Simulation summary

- amorphous InGaZnO4, In atom (with a share of the trapped electrons; neighbours O at 2.17, 2.19, 2.26, 2.30 and 2.31 Å; nearest metal In at 2.97 Å; 3.21 Å from the defect) at interstitial H (charge -1; as a hydroxyl; nearest metals Ga at 2.5 Å, Ga at 2.5 Å, Ga at 2.8 Å, Ga at 2.9 Å and In at 3.0 Å): DFT-r2SCAN (remark: a learned potential made the glass; metals trap two of the electrons, and in HSE06 such forms are almost never as stable as charge +1; includes a lasting rearrangement of the glass) sphere-projected s population difference for the same atom (defective minus defect-free) 0.06
- gaseous SnF2(OH)2⁺, doublet, cation of: difluorodihydroxotin: ωB97X-D3(BJ) E<sub>ZPE</sub> 0.823 eV, lowest harmonic wavenumber ν̃_min 107 cm-1, highest harmonic frequency ω<sub>max</sub> 3721 cm-1
- surface reaction BH<sub>2</sub>Br_ads → BH<sub>2</sub>_ads + Br_ads on single-crystal Mo(321): optB88-vdW//rev-vdW-DF2 (remark: the same calculation in rev-vdW-DF2 missed its lab check; the top lies below the separated reactants or products) forward activation barrier from the adsorbed reactant -0.01 eV, transition-state level on the energy profile, with the gas-phase reactant as zero -2.81 eV
- 4H-SiC [P63mc], W on Si's site, 4H polytype, quasi-cubic (k) Si site, charge +2, no free-carrier scattering, averaged over directions: PBEsol (partly with r2SCAN force constants) + T-matrix and Boltzmann transport (remark: the same calculation in r2SCAN missed its lab check on dopants that give free carriers; the defect's scattering is probably a little low; from a small supercell, whose images affect the defect strongly) k<sub>L</sub> (300 K, defect conc. 1e17 cm⁻³) 416 W m⁻¹ K⁻¹, κ<sub>ph</sub> (T = 300 K, n<sub>def</sub> = 1 × 10¹⁸ cm⁻³) 370 W m⁻¹ K⁻¹, phonon thermal conductivity at room temperature and a defect density of 1 × 10¹⁹ cm⁻³ 263 W m⁻¹ K⁻¹, lattice thermal conductivity at room temperature for a defect concentration of 1 × 10²⁰ cm⁻³ 118 W m⁻¹ K⁻¹
- the gas-phase abstraction Rh(acac)(cod) + OH → Rh(cyclo[CH2CH2CHCHCH2CHCHCH])(acac) + H2O, acac: acetylacetonate, cod: 1,5-cyclooctadiene: PBE0-D3(BJ)//ωB97X-D3(BJ) (remark: the same calculation in ωB97M-V missed its lab check on activation energies) 298 K activation enthalpy for the doublet channel measured from the separated-reactant asymptote -32.8 kJ mol⁻¹
- Ia-3 In<sub>2</sub>O<sub>3</sub> with 9.5×10²⁰ Sb atoms/cm³ occupying 3.12% of the In positions, neutral dopant in a periodic supercell, site coordinated by 6 O, undoped r2SCAN lattice parameters, site symmetry -3, without SOC: DFT-r2SCAN (remark: not checked against measurements; another form is close in energy, and other methods may prefer it) Fermi level relative to the conduction band minimum in the rigid-band model of the undoped host with the same number of electrons 1.691 eV, density of states at E<sub>F</sub> with the host bands unperturbed and E<sub>F</sub> shifted to give the same electron concentration 2.4e+21 per eV per cm³
- Si(111):F (1 F per top Si), etch step (*Si)3SiF + H2O(g) → (*Si)2SiF(OH) + *SiH (H2O breaking the Si-Si back bond), supercell cross-section 1.15 nm²: HSE06-D3(BJ)//r2SCAN+rVV10 with a CCSD(T) cluster correction (remark: not checked against measurements) reactant adsorption energy (negative if bound) -0.19 eV, ΔE (separated reactants → product) -0.24 eV
- gas-phase dissociative ionization e⁻ + SiMe(NMe2)2 → Si(NMe2)2 + CH3⁺ + 2 e⁻: PBE0-D3(BJ)//ωB97X-D3(BJ) (remark: not checked against measurements) 0 K thermochemical limit for the reaction 11.86 eV
- amorphous Al<sub>2</sub>O<sub>3</sub> with 7.2 OH/nm², reaction O-[C3H7Cl2Si]* + MoO2Cl2 → O-MoOCl2(O[C3H7Cl2Si])* at a full inhibitor layer of trichloro(propyl)silane (bound by Si(nPr)Cl3 + H* → SiC3H7Cl2* + HCl; 2.7 per nm²), less one molecule per cell,, in-plane cell area 1.11 nm², pressure of the gas 10 Pa: transition-state theory on rev-vdW-DF2//r2SCAN+rVV10 (remark: not checked against measurements; from a constrained structure, not a true saddle; one patch of a glass that a learned potential made; the product can fall back, so it assumes a further step that takes 1 s; the slab has a lower form; with estimated vibrations) log₁₀ of the net reaction rate per surface site (s⁻¹) at 250 °C, side reactions ignored -7.3, log₁₀ of the net reaction rate per surface site (s⁻¹) at 400 °C, side reactions ignored -8.9, log₁₀ of the net reaction rate per surface site (s⁻¹) at 550 °C, side reactions ignored -9.9
- monoclinic HfO<sub>2</sub> [P2<sub>1</sub>/c], Mo at the Hf position (MoHf), M<sub>tot</sub> = 1 μ_B at q = -3, M<sub>tot</sub> = 0 μ_B at q = -4, metastable state at q = -3: DD-r2SCAN (remark: one charge is never the lowest (negative U)) offset ΔQ of the potential energy curve minima for charge states -3 and -4 3.09 amu^½ Å, maximum atomic displacement between charge states -3 and -4 0.22 Å
- NH<sub>2</sub>/NiAl(110) adsorption system with a bare substrate, molecular adsorption, coverage 1.08 nm⁻²: vdW-DF2 shortest bond length between an N atom of the adsorbate and an Al atom of the surface 1.92 Å
- clean silicon (001) surface with a 2×1 reconstruction, reaction SiH3Cl(g) → SiH2Cl* + H* (dissociative adsorption) at neighbouring atoms of two dimers in one row (bare Ge and bare Ge), periodic surface cell, 2.36 nm²: HSE06-D3(BJ)//r2SCAN+rVV10 (remark: not checked against measurements; a state with two lone dangling bonds may have a lower, spin-polarized form) reaction energy ΔE, separated reactants → product -1.59 eV